Computed values

When Bi2O2(SO3) in Pnma is calculated with r²SCAN+rVV10, the theoretical Eg is 2.91 eV. We ran r²SCAN on NaNbF6 in Fm-3m and found that its theoretical Eg is 6.16 eV. We ran G0W0 with spin-orbit coupling on LaIrS3 in Pnma and found that its theoretical Eg is 1.52 eV. We ran r²SCAN on NbRuIn2Sn3 in Cm and found that its theoretical Eg is 0.00 eV. We ran r²SCAN on SrCaSc2O5 in Pnma and found that its theoretical Eg is 3.55 eV. When Cs2ErGaBr6 in P21/c is calculated with HSE06 (remark: 4f levels left out), the theoretical Eg is 4.04 eV. We ran HSE06 on NaBa3Sc2InAs2O5 in I-4m2 and found that its theoretical Eg is 1.69 eV. When ZnMnCrTe3 in P1 is calculated with r²SCAN+rVV10, the theoretical Eg is 0.48 eV.